First-principles data

## La$_2$Sr$_2$S$_3$OCl$_2$ [Pm]
DFT (PBEsol) results
calculated smallest direct gap: 2.967 eV

## HgZnTe$_2$ [P$\bar{4}$m2]
GW (G0W0 from r2SCAN) results
calculated smallest direct gap: 0.801 eV

## silver dicyanamide [Pnma], uniaxial strain ε = -3% along [001]
GAM results
calculated smallest direct gap: 3.956 eV

## Tl$_3$SCl [C2/m]
HSE06 hybrid DFT results
calculated smallest direct gap: 1.507 eV

## AcScTeO$_6$ [P312]
HSE06 hybrid DFT results
calculated smallest direct gap: 4.878 eV

## Bi$_2$GeO$_5$ [Cmc2$_1$], biaxial ε$_∥$ = +1.5%, (100) plane
HSE06 hybrid DFT results
calculated smallest direct gap: 3.735 eV
measured: Bi2GeO5 (orthorhombic, Cmc21): optical gap = 3.35 eV (powder, nanostructure, from absorption edge near 370 nm, nanosheet microflowers, UV-vis diffuse reflectance)

## SiSnGe$_2$O$_8$ [Imm2]
HSE06 hybrid DFT results
calculated smallest direct gap: 3.865 eV

## SnSi3 [R-3m]
vdW-DF3-opt1 results
remark: doubtful: the gap is so narrow that the bands may be crossed or inverted
calculated smallest direct gap: 0.267 eV